DFT results

compound	space group	functional	remark	E_mix (ref. OsOCl2 and OsOBr2, both Immm) [meV per atom]
monoclinic OsOBrCl	C2/c	TM	doubtful: it includes the strain energy of another functional's geometry	1.710
monoclinic ordered OsOBr1.5Cl0.5	C2	r2SCAN+D3(BJ)	-	2.186